DFT results

cubic Na₂WO₄ / r²SCAN / shear modulus 33.9 GPa / Young's modulus 85.6 GPa / Poisson ratio 0.26 / density 5.20 g/cm³ / hydrostatic bulk modulus 60.2 GPa / universal anisotropy index 0.08
Ta₂MoAu [P4/mmm] / r²SCAN / mean Bader charge (Ta) 0.93 e / mean Bader charge (Mo) -0.47 e / mean Bader charge (Au) -1.39 e
Y₄RuCu₂Zn [R3̄m] / r²SCAN / volume 20.9 Å³/atom
Mg₁₁Ni₄In₉ [Cmmm] / r²SCAN / states at the Fermi level per eV per atom of its element (Ni 3d) 0.48 / states at the Fermi level per eV per atom of its element (In 5s) 0.094 / states at the Fermi level per eV per atom of its element (In 5p) 0.51
BaCaNiZn [R3m] / r²SCAN+rVV10 / colour CIELAB (L*) 82 / colour CIELAB (a*) 0.00 / colour CIELAB (b*) 7 / colour CIELAB (C*) 7
ordered La₂GeSe₀.₅S₀.₅ [P2/m] / r²SCAN+rVV10 / elastic constant (C44) 49.2 GPa / elastic constant (C55) 52.0 GPa / elastic constant (C66) 39.7 GPa / elastic constant (C15) -19.4 GPa / elastic constant (C25) 16.2 GPa / elastic constant (C35) 1.1 GPa
TlUO₃F [P2₁/m] / r²SCAN / distance to the next valence band 0.35 eV
CrGeOS [Imm2] / r²SCAN+rVV10 / field gradient Vzz (Cr) 0.83 ×10²¹ V/m² / field gradient's asymmetry (Cr) 0.23 / quadrupole coupling size (Cr) 3.02 MHz / highest NQR line (Cr) 1.52 MHz / field gradient Vzz (Ge) 4.15 ×10²¹ V/m² / field gradient's asymmetry (Ge) 0.63
scheelite-type NaLaMo2O8 [I-4] / r²SCAN / electron mass (in the ab plane) 2.1 m_e / electron mass (along c) 25 m_e
Rb₃Sc₂CrTe₆ [C2/m] / r²SCAN+rVV10 / magnetic moment 0.25 μB/atom
Hf₃MoC₄ [R3̄m] / r²SCAN / elastic constant (C11) 530 GPa / elastic constant (C12) 127 GPa / elastic constant (C13) 149 GPa / elastic constant (C33) 525 GPa / elastic constant (C44) 212 GPa / elastic constant (C14) -16.9 GPa
Ca₃GaAlSi₂ [Imm2] / r²SCAN (remark: metallic, and in good metals electrons carry most of the heat) / bulk over shear modulus 1.34 / longitudinal sound speed 6.33 km/s / transverse sound speed 3.87 km/s / mean sound speed 4.27 km/s / Debye temperature 441 K / minimum lattice thermal conductivity 0.94 W/(m K)